DFT results

At the GAM level, the (11-20) surface plane of Bi (space group P63/mmc) (film thickness 10.7 Å) shows a surface energy σ of 0.18 J m⁻². In experiments on Bi (phase not stated), the mean surface energy is 0.55 J/m² (523 K).
At the HSE06 level, the (001) surface plane of Ta2WC3 (space group I4/mmm) (film thickness 13.2 Å) (remark: doubtful: it includes the strain energy of another functional's geometry) shows a surface energy σ of 1.38 J m⁻².
According to r2SCAN, the (100) surface plane of Au3SbBi2 (space group Cmcm) (film thickness 6.8 Å) has a surface energy σ of 0.52 J m⁻².
At the PET-OMat-S (machine-learned potential) level, the (11-20) surface plane of IrCo2NiGa4 (space group R-3m) (film thickness 6.2 Å) shows a surface energy σ of 1.14 J m⁻².
At the HSE06 level, the (110) surface plane of ScRh4 (space group I4/m) (film thickness 4.3 Å) (remark: doubtful: it includes the strain energy of another functional's geometry) shows a surface energy σ of 2.22 J m⁻².
According to SevenNet-0 (machine-learned potential), the (110) surface plane of TiVCrMn (space group P4mm) (film thickness 6.1 Å) has a surface energy σ of 2.65 J m⁻².
According to rev-vdW-DF2, the (11-20) surface plane of Ba3SnN (space group P63/mmc) (film thickness 11.3 Å) (remark: doubtful: it includes the strain energy of another functional's geometry) has a surface energy σ of 0.55 J m⁻².
At the SevenNet-l3i5 (machine-learned potential) level, the (110) surface plane of ScTiAg4 (space group P4/mmm) (film thickness 9.7 Å) shows a surface energy σ of 0.87 J m⁻².
At the PBEsol level, the (010) surface of Pd2Se3 (space group Pbcn) (13.0 Å film) shows a surface energy σ of 0.68 J m⁻².
According to optB88-vdW, the (110) surface plane of Sc2ZrPd3 (space group P4/mmm) (film thickness 9.1 Å) (remark: doubtful: it includes the strain energy of another functional's geometry) has a surface energy σ of 1.48 J m⁻².
At the HSE06 level, the (10-11) surface of Sr4S3 (space group R-3m) (7.3 Å film) (remark: doubtful: it includes the strain energy of another functional's geometry) shows a surface energy σ of 0.81 J m⁻².
According to PET-MAD-S 1.6 (machine-learned potential), the (10-10) surface of V2ZnN (space group P63/mmc) (12.4 Å film) has a surface energy σ of 2.55 J m⁻².
At the SOGGA level, the (0001) surface plane of Mo2Cr (space group P-3m1) (film thickness 10.6 Å) shows a surface energy σ of 3.42 J m⁻².
At the LDA level, the (100) surface plane of OsSbTe (space group P21/c) (film thickness 12.1 Å) (remark: doubtful: it includes the strain energy of another functional's geometry) shows a surface energy σ of 1.23 J m⁻².
At the HSE06 level, the (110) surface plane of half-Heusler YbPtSb (film thickness 11.5 Å) (remark: doubtful: it includes the strain energy of another functional's geometry) shows a surface energy σ of 0.75 J m⁻².
According to r2SCAN, the (110) surface plane of CoPS (space group Pmn21) (film thickness 13.3 Å) has a surface energy σ of 1.09 J m⁻².
According to PBEsol, the (001) surface plane of B1 YS (film thickness 13.6 Å) has a surface energy σ of 0.68 J m⁻².
At the HSE06 level, the (11-20) surface plane of Zr4CuC2N (space group R-3m) (film thickness 8.2 Å) (remark: doubtful: it includes the strain energy of another functional's geometry) shows a surface energy σ of 2.50 J m⁻².
At the HSE06 level, the (100) surface plane of Ag5Cu2 (space group C2/m) (film thickness 4.7 Å) (remark: doubtful: it includes the strain energy of another functional's geometry) shows a surface energy σ of 1.00 J m⁻².
At the PBEsol level, the (010) surface plane of CsPbAs (space group R3m) (film thickness 19.6 Å) shows a surface energy σ of 0.35 J m⁻².
According to r2SCAN, the (110) surface plane of Co3Al2Si (space group P4/mmm) (film thickness 5.9 Å) has a surface energy σ of 2.10 J m⁻².
According to HSE12s, the (110) surface plane of Mg3BN3 (space group P4/mmm) (film thickness 8.7 Å) (remark: doubtful: it includes the strain energy of another functional's geometry) has a surface energy σ of 0.79 J m⁻².
According to HSE12s, the (100) surface plane of TaMo (space group P4/nmm) (film thickness 8.0 Å) (remark: doubtful: it includes the strain energy of another functional's geometry) has a surface energy σ of 3.59 J m⁻².
At the HSE06 level, the (100) surface of YIr2GaSi (space group P4/nmm) (8.1 Å film) (remark: doubtful: it includes the strain energy of another functional's geometry) shows a surface energy σ of 1.81 J m⁻².